1. NbRhNi (Amm2, #38): LDA density of states within about 0.4 eV of the Fermi level 0.708 states/eV per atom
2. Y6Co2Zn (Immm, #71): AM05 density of states within about 0.4 eV of the Fermi level 1.052 states/eV per atom
3. SrIn8 (I4/mmm, #139), neutral V_{In} (next to 11 In and 1 Sr), 27-atom simulation cell: HSE density of states within about 0.4 eV of the Fermi level 0.382 states/eV per atom
4. Ba6O5F (C2/m, #12), N_{O} (site 3 of 3), 1 out of 15: HSE density of states within about 0.4 eV of the Fermi level 0.144 states/eV per atom